DFT results

crystal & symmetry & system & theory & remark & result & experiment \\
\hline
Ba2LaTaO6 & R-3 & - & DFT (PBEsol) & - & static relative permittivity 51.3 & Ba(La0.5Ta0.5)O3 (alloy): static permittivity = 37 (ceramic, microwave) \\
BiLaNa$_2$S$_4$ & P2/m & +1% [100] uniaxial strain & DFT (r2SCAN) & without LO-TO splitting & highest optical phonon frequency at Γ 263 cm⁻¹ & - \\
BiCl$_6$Li$_2$Na & R3 & at the lattice parameters of NaLi$_2$BiBr$_6$ & hybrid DFT (HSE06) & without LO-TO splitting & highest optical phonon frequency at Γ 322 cm⁻¹ & - \\
Te2O3F2 & P-1 & - & PET-MAD-S 1.6+D3(BJ) (machine-learned potential) & - & wavenumber of the lowest-lying optical phonon at the Brillouin zone centre (negative if imaginary) 76.99 cm⁻¹ & - \\
BiSb$_3$Se$_4$Te$_2$ & R3m & - & hybrid DFT (HSE06) & - & calculated bandgap 0.80 eV & - \\
Ir4Ni & R-3m & -3% biaxial strain in the (0001) plane, other dimensions held & PET-OMat-S (machine-learned potential) & - & wavenumber of the lowest-lying optical phonon at the Brillouin zone centre (negative if imaginary) 69.89 cm⁻¹ & - \\
Pd$_3$Ti$_2$ & C2/m & - & DFT (PBEsol) & - & near-Fermi-level density of states (DOS, window half-width ≈ 0.4 eV) 0.970 states/eV per atom; maximum zone-centre phonon frequency ω$_{max}$ of the modelled cell 255.2 cm⁻¹ & - \\
Pb3FeNb2O9 & P-3m1 & - & MACE-MPA-0 (machine-learned potential) & - & wavenumber of the lowest-lying optical phonon at the Brillouin zone centre (negative if imaginary) -119.5 cm⁻¹ & - \\
HgS$_2$Sn$_3$Te$_2$ & Cm & - & hybrid DFT (HSE06) & - & atomic volume 31.5 A^3/atom & - \\
In3GaS3Se3 & R3 & - & SOGGA & - & wavenumber of the lowest-lying optical phonon at the Brillouin zone centre (negative if imaginary) 49.38 cm⁻¹ & - \\
InN$_5$Sc$_4$ & I4/m & - & DFT (PBEsol) & - & direction-averaged hole mass m$_h$ (harmonic mean) 0.439 m_0; isotropic shear modulus μ (Hill approximation) 142.1 GPa; VRH Young's modulus 346.3 GPa; elastic stiffness coefficient c$_{11}$ 379.7 GPa; elastic stiffness coefficient c$_{12}$ 112.9 GPa & - \\
KNaTe$_2$Zn & I$\bar{4}$m2 & - & DFT (PBEsol) & - & elastic stiffness coefficient c$_{13}$ 10.50 GPa; elastic stiffness coefficient c$_{33}$ 35.52 GPa; elastic stiffness coefficient c$_{44}$ 3.93 GPa; polycrystalline Poisson's ratio ν (Hill average) 0.329; polycrystalline longitudinal sound velocity 2.740 km/s; transverse elastic wave velocity in the polycrystal 1.383 km/s & - \\
AgBiBr$_6$Li$_2$ & R3 & - & DFT (PBEsol) & - & elastic stiffness coefficient c$_{13}$ 19.02 GPa; elastic stiffness coefficient c$_{33}$ 37.91 GPa; elastic stiffness coefficient c$_{44}$ 8.41 GPa; polycrystalline Poisson's ratio ν (Hill average) 0.349; polycrystalline longitudinal sound velocity 2.709 km/s; transverse elastic wave velocity in the polycrystal 1.305 km/s & - \\
IrTiCu6 & P4/mmm & - & PET-MAD-S 1.6 (machine-learned potential) & - & E$_f$ 0.04 eV atom⁻¹ & - \\
CdTe$_4$Zn$_3$ & Amm2 & - & DFT (r2SCAN) & - & wavenumber of the lowest-lying optical phonon at the Brillouin zone centre (negative if imaginary) 10.60 cm⁻¹ & - \\
As$_2$CsRbZn$_2$ & P$\bar{3}$m1 & - & DFT (r2SCAN) & - & atomic volume 29.6 A^3/atom & - \\
Al$_3$Ni$_2$Rh & P4/mmm & - & DFT (PBEsol) & - & near-Fermi-level density of states (DOS, window half-width ≈ 0.2 eV) 0.388 states/eV per atom; isotropic shear modulus μ (Hill approximation) 89.83 GPa; VRH Young's modulus 232.0 GPa; elastic stiffness coefficient c$_{11}$ 267.8 GPa; elastic stiffness coefficient c$_{12}$ 136.7 GPa; elastic stiffness coefficient c$_{13}$ 153.7 GPa & - \\
FeNiTi$_4$ & P4/mmm & - & hybrid DFT (HSE06) & - & wavenumber of the lowest-lying optical phonon at the Brillouin zone centre (negative if imaginary) 108.7 cm⁻¹ & - \\
Ni$_2$Re & Cmcm & - & CHGNet 0.3.0 (machine-learned potential) & without LO-TO splitting & highest optical phonon frequency at Γ 234 cm⁻¹ & - \\
CoGeN$_2$ & P6$_3$/mmc & - & SCAN & - & near-Fermi-level density of states (DOS, window half-width ≈ 0.2 eV) 0.635 states/eV per atom & - \\
Cr$_3$FeMo$_2$ & R$\bar{3}$m & - & DFT (r2SCAN) & without LO-TO splitting & highest optical phonon frequency at Γ 381 cm⁻¹ & - \\
Cd$_3$GeN & Pm$\bar{3}$m & - & DFT (r2SCAN) & - & density 7.450 g/cm3; mean distance to the closest neighbouring atom 2.466 angstrom; unit-cell edge length a 4.554 angstrom; ⟨d⟩ from the Cd site to its 2 NNs 2.277 angstrom & - \\
chalcopyrite AgGaSe2 & I-42d & at 1.5 GPa & B3PW91 & - & calculated minimum direct energy gap 1.696 eV & AgGaSe2 (I-42d) at ambient pressure: band gap = 1.83 eV \\
Au2ZnSiTe4 & I-4 & - & B3PW91 & - & atomic volume 29.5 A^3/atom & - \\
GeScSbSe & P3m1 & - & r²SCAN+D3(BJ) & - & average electron effective mass 1.29 m_0 & - \\
AgH$_6$K$_2$Rh & P$\bar{3}$m1 & - & DFT (PBEsol) & - & isotropic shear modulus μ (Hill approximation) 11.80 GPa; VRH Young's modulus 30.36 GPa; elastic stiffness coefficient c$_{11}$ 36.10 GPa; elastic stiffness coefficient c$_{12}$ 11.37 GPa; elastic stiffness coefficient c$_{13}$ 0.73 GPa & - \\
BaAg2S2 & P-3m1 & - & PET-OMAD-S (machine-learned potential) & without LO-TO splitting & highest optical phonon frequency at Γ 259 cm⁻¹ & - \\
AcCs$_2$LaSSe$_3$ & Pm & - & DFT (PBEsol) & - & E$_f$ -1.81 eV atom⁻¹ & - \\
KInGe & P-6m2 & - & r²SCAN+rVV10 & - & atomic volume 31.9 A^3/atom & - \\
AlIn$_2$N$_5$Sc$_2$ & R3m & - & DFT (PBEsol) & - & calculated bandgap 1.74 eV & - \\
LaRu2Ge2 & I4/mmm & - & optB88-vdW & without LO-TO splitting & highest optical phonon frequency at Γ 270 cm⁻¹ & - \\
CuNiZnZr & F$\bar{4}$3m & - & HISS & - & calculated bandgap 0.00 eV & - \\